Computed values

We ran r2SCAN on Ag2Cd2Ca in I4/mmm, No. 139 and found that its resistivity times mean free path, ρλ (along c) is 10.28 10⁻¹⁶ Ω m². We ran PBEsol on AlHfS in P4/nmm, No. 129 and found that its resistivity times mean free path, ρλ (along c) is 69.28 10⁻¹⁶ Ω m². When Cu4BP in P4/mmm, No. 123 (in the unit cell of Ni4BP) is calculated with PBEsol, the resistivity times mean free path, ρλ (along c) is 6.587 10⁻¹⁶ Ω m². We ran r2SCAN on SnNiMo in P63/mmc, No. 194 (remark: doubtful: a missing or small moment may come from starting with too little spin, or none) and found that its resistivity times mean free path, ρλ (along c) is 9.617 10⁻¹⁶ Ω m².